[r2SCAN] NdNi2Sb2 in I4/mmm: enthalpy of formation = -0.64 eV/atom